Simulation summary

## NaGeAs (R3m, rhombohedral), temperature: 300, doping: 20
r2SCAN's bands with HSE06's correction to the gap (with spin-orbit coupling) results
calculated signed energy gap E<sub>g</sub> including SOC (negative for overlapping bands): 0.75 eV

## ScSeCl (Pmmn, orthorhombic), temperature: 600, doping: 21
r2SCAN's bands with HSE06's correction to the gap (with spin-orbit coupling) results
calculated signed energy gap E<sub>g</sub> including SOC (negative for overlapping bands): 2.17 eV